amorphous In-Ga-O with In:Ga = 1:5, O atom (bonded to 3 Ga at 1.85 to 1.94 Å), defect-free, melt-quenched sample 1 | HSE06 on r2SCAN geometries (remark: such values missed their lab check; a learned potential made the glass) | quadrupole coupling C_Q of ¹⁷O: 4.85 MHz
bare Si(100) slab with p(2×2) dimer buckling, C atom (in CH3; bonded to 3 H, and to Si of the surface) of reacted SiMe3(OMe) (split into C3H9OSi (on Si) and CH3 (on Si)), at a coverage of 0.85/nm² | PBEsol ΔSCF on r2SCAN+rVV10 geometries (remark: not checked against measurements; other products may be lower) | core-level C 1s binding-energy shift (relative to C bonded to 3 H and O in gaseous SiMe3(OMe)): -3.21 eV
cubic magnesium oxide (MgO) (space group Fm-3m), Mg PKA, PKA bonded to 6 O, 184-atom supercell, T = 0 K, recoil about 3° off [211] and 37° from the direction to a bonded neighbor, impact parameter 1.1 Å with the O atom 3.5 Å ahead, single trajectory at a PKA energy of 56.3 eV | RPBE on r2SCAN geometries (remark: not checked against measurements) | potential energy over the perfect crystal's (at the trajectory's highest frame): 40.83 eV
O on N's site in a stack of amorphous ZrO2 between TiN(001) electrodes, 4.2 Å deep in the electrode from interface 1, site with 6 Ti nearest neighbours, areal density 8.6×10¹³ cm⁻² | LAK (remark: one site in one model) | Bader charge of the O atom: -1.48 e